Calculated properties

| Crystal | Symmetry | Case | Method | Result |
|---|---|---|---|---|
| BaLaFe$_4$O$_7$ (barium lanthanum iron oxide) | I-4 | - | HSE06 | theoretical E$_g$ 0.00 eV |
| Ba$_2$FeNbO$_6$ (barium iron niobium oxide) | P4/mmm | 33% unlike-species pairs, P4/mmm ordering | mBEEF | DOS within ~0.4 eV of E$_F$ 0.141 states/eV per atom; spin polarization around the Fermi energy -55.57 %; largest local magnetic moment (spin contribution) 4.032 μB |
| intermetallic CoPtAl$_2$ | P2$_1$ | +1.5% [100] uniaxial strain | HSE06 | magnetization M 0.29 μB/atom |
| Al$_2$Hf$_2$O$_7$ (aluminum hafnium oxide) | C2/m | - | r²SCAN | average electron effective mass 0.60 m0 |
| intermetallic PtCo$_3$Ni | R3m | +0.75% [010] uniaxial strain | HSEsol | magnetization M 1.43 μB/atom |
| AgNaC$_2$N$_2$ | R-3m | - | PBEsol | extinction coefficient k at 193 nm 0.443 |
| WTe$_2$F | R-3m | - | PBEsol | DOS within ~0.2 eV of E$_F$ 0.531 states/eV per atom; average v$_F$ 4.208 10⁵ m/s |
| FeN$_3$O$_3$Br | P6$_3$mc | - | rVV10 | volume 17.3 Å3/atom |
| intermetallic Fe$_5$Co$_6$Pb | Immm | fixed Fe$_5$Co$_6$Ga cell | HSE06 | theoretical E$_g$ 0.00 eV |
| intermetallic NbMnFeGa | P-43m | - | MACE-MPA-0 (machine-learned potential) | G$_H$ 91.63 GPa; Young's modulus (Voigt–Reuss–Hill average) 235.8 GPa; C11 261.5 GPa; C12 145.5 GPa; C44 124.5 GPa; ν$_{VRH}$ 0.287 |
| HfPd$_3$Si$_4$ (hafnium palladium silicide) | Pm | - | PET-OMat-S (machine-learned potential) | formation energy -0.40 eV per atom |
| Fe2Pd7 | P-31m | - | r²SCAN | DOS within ~0.2 eV of E$_F$ 0.642 states/eV per atom; spin polarization around the Fermi energy -59.38 %; largest local magnetic moment (spin contribution) 3.524 μB |